Compound, Symmetry, Case, Functional, Result, measured
Nb6Mo5Rh, C2/m, -, HSE06 hybrid DFT, N(E) within ~0.4 eV of EF 0.466 states/eV per atom, -
CaZnGe, P-6m2, "(11-20) surface, 4.2 Å film", DFT (PBEsol), nearest-neighbor distance averaged over all atoms 2.589 Å; extent of the slab's atomic coordinates along the surface normal 2.139 Å; shortest interatomic contact 2.392 Å, -
HgP2, #8, "As_P (site 2 of 2), 1-in-24 replacement", GW (G0W0 from r2SCAN), calculated largest energy gap near the Fermi level 1.012 eV; calculated E_LUMO − E_HOMO 1.012 eV, -
Mg4SiGeO8, F-43m, -, DFT (PBEsol), V/N 9.8 Å³/atom, -
CaYO2Cl, #12, "S_Cl, 1-in-6 replacement", DFT (PBEsol), total magnetic moment per cell 1 μ_B; largest on-site spin moment 0.519 μ_B, -
InGaAl2B2As6, #6, -, r2SCAN meta-GGA, harmonic mean of the directional hole effective masses 0.190 m0; enthalpy of mixing ΔH_mix from the Pm end members InAlBAs3 and GaAlBAs3 2.718 meV/atom, -
galena (PbS), -, "Mg_Pb, 6.25% Mg substitution", BLYP, calculated largest energy gap near the Fermi level 0.800 eV; calculated E_LUMO − E_HOMO 0.800 eV, "undoped PbS (NaCl type, Fm-3m): band gap = 0.42 eV (300 K, direct)"
YPt2B2C, I4/mmm, -, DFT-LDA, N(E) within ~0.4 eV of EF 0.326 states/eV per atom, -